According to r²SCAN on HSE06 geometries, vanadium at the Hf position in monoclinic hafnium(IV) oxide [P2₁/c] (charge +2, spin 1/2, about C1 symmetry, nucleus: O with 3 Hf at 2.14 to 2.20 Å and 1 O at 2.44 Å, with the most spin) (remark: a lower, rearranged state exists; in a test radical the isotropic part was over 25% off the all-electron value) has a ¹⁷O A_iso of -86.6 MHz and a ¹⁷O dipolar hyperfine coupling T (A∥ = a_iso + 2T) of -106 MHz.